Computed values

Within HSE03, rhombohedral Hf<sub>2</sub>N<sub>2</sub>ClBr (space group R3m, #160) is found to have a calculated band gap of 2.78 eV.